Task: estimate the PET-OMat-S+D3(BJ) (machine-learned potential) result for Ga6AlP7 (R3m) (+2% uniaxial strain along [11-20]).
Answer: strain energy 3.183 meV per atom and uniaxial stress (+ tensile, − compressive) 2.465 GPa

Task: estimate the MEAM (force field) result for fcc Ir (Fm-3m, cubic) (+1.5% biaxial strain in the (111) plane).
Answer: strain energy 15.28 meV per atom and direction-averaged in-plane stress σip (positive for tension) 11.07 GPa

Task: estimate the MACE-MPA-0 (machine-learned potential) result for GdZnPO (R-3m) (+1% uniaxial strain along [1-100]).
Answer: strain energy 0.730 meV per atom and uniaxial stress (+ tensile, − compressive) 1.365 GPa

Task: estimate the PET-OMat-S (machine-learned potential) result for AgCuAl2 (P4mm, tetragonal) (+3% uniaxial strain along [100]).
Answer: strain energy 3.750 meV per atom and uniaxial stress (+ tensile, − compressive) 2.433 GPa